{"formula": "FeCo5", "sg": "P-62m", "xc": "DFT-r2SCAN", "closest Co–Co contact distance [Å]": 2.46, "shortest Fe–Co bond length [Å]": 2.47}